Computed values

The (311) surface of Pt (space group Fm-3m) (15.4 Å slab, with a stepped cut in a cell of 2.79 × 9.24 Å, for the Pt atom 1.84 Å below the outermost atom) was studied in r2SCAN (remark: a lower, probably false magnetic state was set aside), where its net Bader charge equals -0.01 e and its shortest Pt-Pt interatomic distance equals 2.666 Å.
Within r2SCAN, the (11-20) face of zirconium boride (space group P6/mmm) (AlB2 prototype, 15.8 Å slab, stepped termination, in-plane cell 5.49 × 7.10 Å, on one of the two slab faces, B atom lying 0.95 Å below the outermost atom) is found to have a net Bader charge of -0.69 e and a shortest B-B interatomic distance of 1.672 Å.
The (110) surface of SrTiO3 (space group Pm-3m) (cubic perovskite structure, 16.6 Å slab, with a stepped cut in a cell of 5.52 × 7.81 Å, for the Ti atom 1.08 Å below the outermost atom) was studied in r2SCAN (remark: in r2SCAN the structure is unstable, or nearly so, even before it's strained; may depend on the slab's thickness), where its net Bader charge equals 2.20 e and its d_min(Ti-O) equals 1.749 Å.
Within r2SCAN, the (10-10) face of tantalum(III) nitride (space group P-62m) (ε-phase structure, 18.0 Å slab, with a stepped cut in a cell of 2.91 × 10.40 Å, on one of the slab's two faces, for the N atom 0.19 Å below the outermost atom) (remark: r2SCAN probably overstates the clean faces' magnetism; may depend on the slab's thickness) is found to have a net Bader charge of -1.60 e and a d_min(N-Ta) of 2.099 Å.
Within r2SCAN, the (211) face of elemental silicon (space group Fd-3m) (18.9 Å slab, a cut that shares one atomic plane's atoms between the two sides, reconstructed in a cell of 3.85 × 18.84 Å, for the Si atom 1.45 Å below the outermost atom) (remark: may depend on the slab's thickness; the slab may have begun to change phase, so it may depend on the thickness) is found to have a net Bader charge of -0.06 e, a shortest Si-Si interatomic distance of 2.344 Å and an on-site magnetic moment m of 0.26 Bohr magnetons.
Within r2SCAN, the (110) face of strontium monoxide (space group Fm-3m) (16.4 Å slab with stepped termination, surface cell a = 5.16 Å, b = 7.30 Å, outermost Sr site) is found to have a net Bader charge of 1.54 e and a d_min(Sr-O) of 2.407 Å.
The (111) face of indium monoarsenide (space group F-43m) (step-cut slab, t = 21.2 Å, 2D cell parameters 8.64 Å, 8.64 Å and 60°, on one side, As at 1.06 Å inward of the atom nearest the vacuum) was studied in r2SCAN (remark: may depend on the slab's thickness), where its net Bader charge equals -0.67 e and its d_min(As-In) equals 2.625 Å.
The (001) face of titanium digermanide (space group Fddd) (C54 structure, axes b < a < c, 17.5 Å slab, cut between atomic planes 2.19 Å apart, with Ti and Ge outermost on both sides, reconstructed in a cell of 5.04 × 8.63 Å, for the Ge atom 0.13 Å below the outermost atom) was studied in r2SCAN (remark: the slab may have begun to change phase, so it may depend on the thickness), where its net Bader charge equals -0.64 e and its shortest Ge-Ge interatomic distance equals 2.404 Å.